A Zn atom (neighbours O at 1.97, 2.00 and 2.02 Å; nearest metal Zn at 2.72 Å; 1.91 Å from the defect) with the most spin in its sphere at an O vacancy with one H 2.1 Å away (charge 0; as H on metal; the missing O was bonded to 4 Zn; the metals nearest to the vacant site are Zn at 1.9 Å, Zn at 2.0 Å, Zn at 2.1 Å, Zn at 2.4 Å and Zn at 2.7 Å) in amorphous In-Zn-O with In:Zn = 1:5 was studied in r2SCAN meta-GGA (remark: not checked against measurements; a learned potential made the glass; it may ionize in a larger cell; the isotropic part lacks core polarization; this form is never the stable one in HSE06), where its isotropic HFCC of ⁶⁷Zn equals 302 MHz, its smallest-magnitude principal value of the ⁶⁷Zn hyperfine tensor equals 293 MHz, its principal value of A(⁶⁷Zn) with the second-largest magnitude equals 294 MHz and its principal value of A(⁶⁷Zn) with the largest magnitude equals 317 MHz. A Zn atom (neighbours O at 1.94, 1.95, 1.99 and 2.00 Å; nearest metal Zn at 2.78 Å; 6.76 Å from the defect) at an O vacancy holding one H (charge 0; as H on metal; the missing O was bonded to 2 In and 2 Zn; nearest metals Zn at 1.8 Å, Zn at 2.1 Å, In at 2.5 Å, In at 2.8 Å and In at 3.1 Å) in amorphous In-Zn oxide (In:Zn = 2:1) was studied in HSE06 on r2SCAN geometries (remark: not checked against measurements; a learned potential made the glass; it may ionize in a larger cell; the isotropic part lacks core polarization; this form is never the stable one in HSE06), where its isotropic HFCC of ⁶⁷Zn equals 21.6 MHz, its smallest-magnitude principal value of the ⁶⁷Zn hyperfine tensor equals 20.2 MHz, its principal value of A(⁶⁷Zn) with the second-largest magnitude equals 20.6 MHz and its principal value of A(⁶⁷Zn) with the largest magnitude equals 24.0 MHz. Within HSE06 on r2SCAN geometries, a Zn atom (neighbours O at 1.92, 2.07, 2.08 and 2.11 Å; nearest metal Zn at 2.86 Å; 4.23 Å from the defect) at an O vacancy holding one H (charge 0; as H on metal; the missing O was bonded to 2 Ga and 1 Zn; nearest metals Zn at 1.7 Å, Ga at 2.1 Å, Ga at 2.5 Å, Ga at 3.0 Å and Ga at 3.2 Å) in amorphous Ga-Zn oxide (Ga:Zn = 2:1) (remark: not checked against measurements; a learned potential made the glass; it may ionize in a larger cell; the isotropic part lacks core polarization; this form is never the stable one in HSE06) is found to have an isotropic HFCC of ⁶⁷Zn of 4.2 MHz, a smallest-magnitude principal value of the ⁶⁷Zn hyperfine tensor of 4.1 MHz, a principal value of A(⁶⁷Zn) with the second-largest magnitude of 4.1 MHz and a principal value of A(⁶⁷Zn) with the largest magnitude of 4.3 MHz. Within LAK on r2SCAN geometries, a Zn atom (neighbours O at 1.97, 1.99 and 1.99 Å; nearest metal Ga at 2.89 Å; 1.75 Å from the defect) at an O vacancy with one H 2.5 Å away (charge 0; as H on metal; the missing O was bonded to 1 Ga and 2 Zn; the metals nearest to the vacant site are Ga at 1.7 Å, Zn at 1.8 Å, Zn at 2.2 Å, Ga at 3.5 Å and Zn at 3.6 Å) in reduced-density amorphous InGaZnO4 (ρ = 5.24 g cm⁻³) (remark: not checked against measurements; a learned potential made the glass; the isotropic part lacks core polarization; this form is never the stable one in HSE06) is found to have an isotropic HFCC of ⁶⁷Zn of 277 MHz, a smallest-magnitude principal value of the ⁶⁷Zn hyperfine tensor of 266 MHz, a principal value of A(⁶⁷Zn) with the second-largest magnitude of 267 MHz and a principal value of A(⁶⁷Zn) with the largest magnitude of 297 MHz. A Zn atom (neighbours O at 1.93, 1.93 and 2.08 Å; nearest metal Ga at 2.81 Å; 2.14 Å from the defect) at an O vacancy with one H 2.0 Å away (charge 0; as H on metal; the missing O was bonded to 2 Ga and 1 Zn; the metals nearest to the vacant site are Ga at 1.6 Å, Zn at 2.1 Å, Ga at 2.3 Å, Ga at 3.1 Å and Zn at 3.1 Å) in amorphous multicomponent oxide with In, Ga and Zn cations in a mole ratio of 1:2:1 was studied in LAK on r2SCAN geometries (remark: not checked against measurements; a learned potential made the glass; the isotropic part lacks core polarization; this form is never the stable one in HSE06), where its isotropic HFCC of ⁶⁷Zn equals 216 MHz, its smallest-magnitude principal value of the ⁶⁷Zn hyperfine tensor equals 204 MHz, its principal value of A(⁶⁷Zn) with the second-largest magnitude equals 208 MHz and its principal value of A(⁶⁷Zn) with the largest magnitude equals 237 MHz. A Zn atom (neighbours O at 1.95, 1.97 and 2.02 Å; nearest metal Zn at 2.59 Å; 1.95 Å from the defect) with the most spin in its sphere at an O vacancy holding one H (charge 0; as H on metal; the missing O was bonded to 1 Ga and 3 Zn; nearest metals Zn at 1.7 Å, Zn at 2.0 Å, Zn at 2.1 Å, Ga at 2.2 Å and Zn at 3.3 Å) in amorphous Ga-Zn-O with Ga:Zn = 1:2 was studied in HSE06 on r2SCAN geometries (remark: not checked against measurements; a learned potential made the glass; the isotropic part lacks core polarization; this form is never the stable one in HSE06), where its isotropic HFCC of ⁶⁷Zn equals 319 MHz, its smallest-magnitude principal value of the ⁶⁷Zn hyperfine tensor equals 308 MHz, its principal value of A(⁶⁷Zn) with the second-largest magnitude equals 310 MHz and its principal value of A(⁶⁷Zn) with the largest magnitude equals 340 MHz. Within HSE06 on r2SCAN geometries, a Zn atom (neighbours O at 1.92, 1.94, 1.98 and 2.21 Å; nearest metal Zn at 2.82 Å; 5.4 Å from the defect) at an O vacancy holding one H (charge 0; as H on metal; the missing O was bonded to 4 Zn; nearest metals Zn at 1.9 Å, Zn at 2.0 Å, Zn at 2.1 Å, Zn at 2.4 Å and Zn at 3.6 Å) in amorphous Ga-Zn oxide (Ga:Zn = 1:5) (remark: not checked against measurements; a learned potential made the glass; the isotropic part lacks core polarization; this form is never the stable one in HSE06) is found to have an isotropic HFCC of ⁶⁷Zn of 10.5 MHz, a smallest-magnitude principal value of the ⁶⁷Zn hyperfine tensor of 10.0 MHz, a principal value of A(⁶⁷Zn) with the second-largest magnitude of 10.0 MHz and a principal value of A(⁶⁷Zn) with the largest magnitude of 11.6 MHz. Within HSE06 on r2SCAN geometries, a Zn atom (neighbours O at 1.90, 1.95 and 2.05 Å; nearest metal Zn at 2.85 Å; 2.08 Å from the defect) with the most spin in its sphere at an O vacancy holding one H (charge 0; as H on metal; the missing O was bonded to 1 Ga and 2 Zn; nearest metals Ga at 1.7 Å, Zn at 2.0 Å, Zn at 2.1 Å, Ga at 2.9 Å and Zn at 3.3 Å) in amorphous Ga-Zn oxide (Ga:Zn = 1:1) (remark: not checked against measurements; a learned potential made the glass; it may ionize in a larger cell; the isotropic part lacks core polarization; this form is never the stable one in HSE06) is found to have an isotropic HFCC of ⁶⁷Zn of 529 MHz, a smallest-magnitude principal value of the ⁶⁷Zn hyperfine tensor of 517 MHz, a principal value of A(⁶⁷Zn) with the second-largest magnitude of 518 MHz and a principal value of A(⁶⁷Zn) with the largest magnitude of 553 MHz. A Zn atom (neighbours O at 1.88 and 1.94 Å; H at 1.66 Å; nearest metal Zn at 2.87 Å; 1.66 Å from the defect) at an O vacancy with one H 3.0 Å away (charge 0; as H on metal; the missing O was bonded to 2 In and 2 Zn; the metals nearest to the vacant site are In at 1.8 Å, Zn at 2.1 Å, Zn at 2.1 Å, Zn at 2.5 Å and Zn at 3.4 Å) in amorphous multicomponent oxide with In, Ga and Zn cations in a mole ratio of 2:1:3 was studied in LAK on r2SCAN geometries (remark: not checked against measurements; a learned potential made the glass; the structure isn't a minimum in HSE06; the isotropic part lacks core polarization; this form is never the stable one in HSE06), where its isotropic HFCC of ⁶⁷Zn equals 46.3 MHz, its smallest-magnitude principal value of the ⁶⁷Zn hyperfine tensor equals 38.8 MHz, its principal value of A(⁶⁷Zn) with the second-largest magnitude equals 42.1 MHz and its principal value of A(⁶⁷Zn) with the largest magnitude equals 57.9 MHz.